Within r2SCAN+U, Cr3Na3GeO8 in R-3m, rhombohedral is found to have a m*_DOS (electrons) of 2.6 m₀, an effective density of states in the conduction band at 300 K of 1.1e+20 per cm³, an energy separation to the next conduction band of the same spin of 0.03 eV, a hole mass of 5.5 m₀, an effective hole mass for density of states calculations of 6.7 m₀ and an effective valence band density of states (300 K) of 4.4e+20 per cm³.

WMnZn2N4 in I-42m, tetragonal was studied in r2SCAN meta-GGA, where its m*_DOS (electrons) equals 0.76 m₀, its effective density of states in the conduction band at 300 K equals 1.7e+19 per cm³, its energy separation to the next conduction band of the same spin equals 0.38 eV, its hole mass equals 1.0 m₀, its effective hole mass for density of states calculations equals 1.5 m₀ and its effective valence band density of states (300 K) equals 4.6e+19 per cm³.

Within r2SCAN+rVV10, AlSb2Se2Cl4 in P-1 is found to have a m*_DOS (electrons) of 1.9 m₀, an effective density of states in the conduction band at 300 K of 6.5e+19 per cm³, a spacing of the two lowest CBs of 0.24 eV, a hole mass of 0.90 m₀, an effective hole mass for density of states calculations of 4.4 m₀ and an effective valence band density of states (300 K) of 2.3e+20 per cm³.

CaMnS2O8 in C2/m, monoclinic was studied in r2SCAN+U, where its m*_DOS (electrons) equals 4.9 m₀, its effective density of states in the conduction band at 300 K equals 2.8e+20 per cm³, its energy separation to the next conduction band of the same spin equals 0.07 eV, its hole mass equals 5.7 m₀, its effective hole mass for density of states calculations equals 6.6 m₀ and its effective valence band density of states (300 K) equals 4.3e+20 per cm³.